DFT results

When Ti on Si's site with added H near the interface of nitrided SiO2 on the polar faces of 4H-SiC (3.1 Å into the 4H-SiC from interface 1, the Si face, (0001), of 4H-SiC against nitrided SiO2) is calculated with r²SCAN (remark: one site in one model; one charge is only metastable; its depth differs with its charge; not checked against measurements), the thermodynamic transition level ε(-1/-2) relative to the 4H-SiC valence band maximum is 2.81 eV.